* ZrVMn4 (F-43m), neutral V-on-Zr antisite, 24-atom cell, from the pure elements: LDA (remark: doubtful: it includes the strain energy of another functional's geometry) formation enthalpy 1.59 eV
* Ba₅Bi₂O₂ (P4/mmm), neutral H at an interstitial site (Hᵢ), 36-atom cell, from the pure elements: PBEsol (remark: doubtful) formation enthalpy 0.14 eV
* LaAl2Si2 (I4/mmm), neutral Si-on-Al antisite, 45-atom cell, from the pure elements: WC (remark: doubtful: it includes the strain energy of another functional's geometry) formation enthalpy 0.82 eV
* Ga₆HfTi₅ (Immm), neutral Ga-site vacancy (VGa) (next to 4 Ga, 2 Hf and 6 Ti), 36-atom cell, from the pure elements: r2SCAN formation enthalpy 2.41 eV
* Cu₉GeZn₂ (P4/mmm), neutral Cu-site vacancy (VCu) (site 3 of 4), 48-atom cell, from the pure elements: HSE06 (remark: doubtful: it includes the strain energy of another functional's geometry) formation enthalpy 1.03 eV
* Co₂GaGe (Fm3̄m), neutral Ga-site vacancy (VGa), 32-atom cell, from the pure elements: PBEsol (remark: doubtful) formation enthalpy 0.98 eV
* Ir₆NbW (P6̄m2), neutral Ir-site vacancy (VIr) (site 2 of 2), 24-atom cell, from the pure elements: r2SCAN formation enthalpy 2.68 eV
* Al₄CuTi₅ (P4/mmm), neutral Al-site vacancy (VAl) (site 1 of 2), 40-atom cell, from the pure elements: PBEsol formation enthalpy 2.93 eV
* ordered Ga₀.₆₂₅Al₀.₃₇₅Sb (Amm2), neutral Ga on the Sb site (GaSb) (site 3 of 5), 32-atom cell, from the pure elements: optB86b-vdW (remark: doubtful: it includes the strain energy of another functional's geometry) formation enthalpy 1.42 eV
* MnPRb (P4/nmm), neutral P-site vacancy (VP), 24-atom cell, from the pure elements: LDA (remark: doubtful: it includes the strain energy of another functional's geometry) formation enthalpy 3.83 eV
* Co₆NiTi₅ (C2/m), neutral Co on the Ti site (CoTi) (site 1 of 3), 24-atom cell, from the pure elements: SevenNet-0 (machine-learned potential) formation enthalpy 0.90 eV
* BaSeTe (Imm2), neutral Ba-site vacancy (VBa) (next to 3 Se and 4 Te), 36-atom cell, from the pure elements: TM (remark: doubtful: it includes the strain energy of another functional's geometry) formation enthalpy 5.29 eV